Computed values

| Formula | Space group | System | Theory | Remark | Result |
|---|---|---|---|---|---|
| CaPS3 | - | C substituting for P in a sheet, 1 in 6 | DFT-PBEsol | doubtful: the cell's symmetry or starting geometry may have kept it from a lower structure | ionization potential (IP) 6.76 eV |
| tetragonal Y3Au2Zn | P4/mmm, No. 123 | - | PET-OMAD-S (machine-learned potential) | - | polycrystalline shear modulus in the Voigt-Reuss-Hill approximation 33.56 GPa; polycrystalline Young's modulus (Hill) 87.92 GPa; elastic stiffness coefficient c11 113.3 GPa; elastic stiffness coefficient c12 61.70 GPa; elastic stiffness coefficient c13 58.84 GPa; elastic stiffness coefficient c33 108.4 GPa |
| monoclinic InSiS3 | C2/m, No. 12 | sheet, thickness of 2 layers | rev-vdW-DF2 | - | calculated smallest valence-to-conduction band gap at the same k-point 1.372 eV |
| CsGeBiBr6 | P312 | (11-20) surface, 7.3 Å film | DFT-PBEsol | - | surface formation energy 0.08 J m⁻² |
| rhombohedral Sc2GaAl2N5 | R3m, No. 160 | neutral vacancy on the Sc sublattice (V_Sc) (site 2 of 2), vs. pure elements, 40 atoms/cell | DFT-PBEsol | doubtful | defect formation enthalpy ΔHf 8.72 eV |
| monoclinic Y2Sc3GaN6 | C2/m, No. 12 | (100)-oriented surface, slab thickness = 13.7 Å | hybrid DFT (HSE06) | - | calculated smallest valence-to-conduction band gap at the same k-point 1.412 eV |
| tetragonal Sc2Rh4ZnGa | P4/mmm, No. 123 | neutral Rh-on-Ga antisite (Rh_Ga), vs. pure elements, 32 atoms/cell | DFT-PBEsol | - | defect formation enthalpy ΔHf 2.98 eV |
| tetragonal Ca8PdAu5 | I-4, No. 82 | neutral H interstitial (H_i), cell size N_atoms = 28 | DFT-PBEsol | - | average DOS within approximately ±0.4 eV of the Fermi level 0.496 states/eV per atom |
| pyrite-type GeN2 | - | Cd replacing Ge (Cd_Ge), 1/8 substitution | rMS-RPBEl | - | calculated largest spacing between adjacent energy levels near the Fermi level 1.588 eV; calculated E_LUMO − E_HOMO 0.000 eV |
| SrHgO2 | R-3m | neutral Hg vacancy, 28-atom cell, from the pure elements | hybrid DFT (HSE06) | doubtful: it includes the strain energy of another functional's geometry | defect formation enthalpy ΔHf 3.26 eV |
| orthorhombic GaAl2P2Sb | Imm2, No. 44 | Sn replacing Sb (Sn_Sb), 1/5 substitution | DFT-PBEsol | - | substitution energy E_sub 0.97 eV |
| tetragonal Ti4PdS8 | I-4m2, No. 119 | (110)-oriented surface, slab thickness = 9.9 Å | TM | doubtful: it includes the strain energy of another functional's geometry | surface formation energy 0.44 J m⁻² |
| L21 MnCu2Al | - | (110)-oriented surface, slab thickness = 8.3 Å | optB86b-vdW | - | average DOS within approximately ±0.2 eV of the Fermi level 0.548 states/eV per atom; maximum site-projected spin moment 3.702 μB |
| cubic Cs2TcBr6 | Fm-3m, No. 225 | (110)-oriented surface, slab thickness = 14.8 Å | r2SCAN+SOC | doubtful: it includes the strain energy of another functional's geometry | surface formation energy 0.12 J m⁻² |
| γ-MoC | P-6m2 | Ni substituting for Mo, 1 in 18 | rMS-RPBEl | doubtful: it includes the strain energy of another functional's geometry | substitution energy E_sub 3.17 eV |
| rhombohedral Pd4In3 | R-3, No. 148 | Ag replacing In (Ag_In), 1/12 substitution | r2SCAN+rVV10 | - | average DOS within approximately ±0.4 eV of the Fermi level 0.375 states/eV per atom |